Simulation summary

| Formula | Space group | Method | Result |
|---|---|---|---|
| TiSe2 | P63mc | r2SCAN+rVV10 | mean Bader charge (Ti) 1.71 e; mean Bader charge (Se) -0.86 e |
| LiSr2Nb3O10 | C2 | HSE06 | calculated least direct gap 3.42 eV; calculated band gap with spin-orbit coupling 2.96 eV |
| Ag2GeF8 | C2/m | HSE06 | calculated least direct gap 2.69 eV |
| RbCe2Br6 | C2/c | r2SCAN+U | nearest neighbours (Ce–Br) 2.98 Å; nearest neighbours (Rb–Br) 3.46 Å |
| A15 Ti3Pd | - | r²SCAN | quadrupole coupling size (Pd) 8.53 MHz; highest NQR line (Pd) 2.55 MHz |
| Sn2SeS | P21/m | r2SCAN+rVV10 | hole density of states mass 0.53 m_e; effective density of valence states at 300 K 9.7e+18 per cm³; distance to the next valence band 0.24 eV |
| SrS2 | C2/c | r2SCAN+rVV10 | bulk over shear modulus 2.14; longitudinal sound speed 4.76 km/s; transverse sound speed 2.55 km/s; mean sound speed 2.85 km/s; Debye temperature 289 K; minimum lattice thermal conductivity 0.64 W/(m K) |
| La2TiPd3Sb4 | P-4m2 | r²SCAN | resistivity times mean free path along worst axis 126 ×10⁻¹⁶ Ω m²; spin polarisation of current -50 % |